Q: What does rev-vdW-DF2 on r²SCAN+rVV10 geometries give for one scandium atom on an unsupported hexagonal BN monolayer with a 21.8° tilt boundary of five- and seven-membered rings, with B-B bonds (remark: the same calculation in r2SCAN+rVV10 missed its lab check)?
A: The binding energy (at its deepest site, against the free atom, positive if bound) is 1.67 eV, the energy relative to the free atom (at the transition state for passing through) is 1.65 eV, the energy relative to an adatom on the pristine sheet (at its deepest site) is -1.14 eV and the energy relative to an adatom on the pristine sheet (at the transition state for passing through) is 2.18 eV.

Task: estimate the r²SCAN with semicore states result for a Ga atom (bonded to 5 O at 1.84 to 2.15 Å) in InGaZnO4 in the amorphous phase (defect-free, quenched sample 7) (remark: such values missed their lab check; a learned potential made the glass).
Answer: quadrupole coupling C_Q of ⁷¹Ga 15.3 MHz

Q: What does ωB97M-V//ωB97X-D3(BJ) give for the gas-phase dissociative ionization e⁻ + ZrMeCl3 → ZrMeCl2 + Cl⁺ + 2 e⁻ (remark: not checked against measurements)?
A: The thermochemical threshold energy at 0 K is 18.08 eV.

Task: estimate the transition-state theory on r²SCAN-D4//PBE0-D3(BJ) result for the gas-phase reaction Zr(MeCp)2Me(OMe) + H2O → Zr(MeCp)2(OH)(OMe) + CH4 (remark: not checked against measurements; the barrier from the reactants' complex may be much higher).
Answer: log10 of the rate per molecule in s⁻¹ under 100 Pa of the co-reactant (200 °C) -1.8, log10 of the rate per molecule in s⁻¹ under 100 Pa of the co-reactant (300 °C) -1.1 and log10 of the rate per molecule in s⁻¹ under 100 Pa of the co-reactant (400 °C) -0.6

Task: estimate the ωB97M-V//ωB97X-D3(BJ) result for the gas-phase dissociative electron attachment e⁻ + MoCp2(OMe)2 → MoCp2(OMe) + OCH3⁻ (remark: not checked against measurements).
Answer: thermochemical threshold energy at 0 K 0.80 eV

Q: What does HSE06 + Boltzmann transport with a constant mean free path give for L21 InCu2Sc (r2SCAN structure) (remark: the same calculation in r2SCAN missed its lab check; the mean Hall coefficient's sign depends on the scattering that is assumed)?
A: The ordinary weak-field Hall coefficient at 295 K (negative if electron-like) is 0.519 ×10⁻¹⁰ m³/C.

Task: estimate the rev-vdW-DF2//r²SCAN+rVV10 result for H-passivated Si(110) slab, one H per top Si atom, with 1.6 HCl per square nanometre adsorbed on it (1.25 nm² cell) (remark: a rebuilt layer, which a real surface needn't reach; r2SCAN+rVV10 missed its lab check on level shifts).
Answer: shift of the vacuum level from the unmodified surface (against the potential deep in the slab) 0.33 eV

Task: estimate the PBEsol (partly with r²SCAN force constants) + T-matrix and Boltzmann transport result for Sn on Ga's site in zinc-blende GaP (F-43m) (charge +1, no free-carrier scattering) (remark: the same calculation in r2SCAN missed its lab check on dopants that give free carriers; the defect's scattering is probably a little low).
Answer: threshold defect concentration (lowering the lattice thermal conductivity at 300 K by 10%) 8.1e+18 cm⁻³ and threshold defect concentration (lowering the lattice thermal conductivity at 300 K by 50%) 1.5e+20 cm⁻³